Calculated properties

With HISS, we obtain for the (11-20) surface of K2SiH6 [P-3m1] (5.3 Å film) an ionization potential of 4.4 eV. Calculations on the (11-20) surface plane of trigonal InNiRbCl₆ [No. 149] (6.3 Å thick) with r2SCAN+rVV10 yield an ionization potential of 7.1 eV. Calculations on a film with its surfaces parallel to the (11-20) planes of magnesium cyanamide (MgCN₂) (approximately 8 Å thick, with Zn on the outermost Mg sites) with EV93 yield an ionization potential of 5.2 eV. With rVV10, we obtain for a nanosheet of monoclinic NpSeO₅ [No. 11] (2-layer slab) (remark: doubtful: the run may have ended in a false, metastable or unconverged electronic or spin state) an ionization potential of 6.1 eV.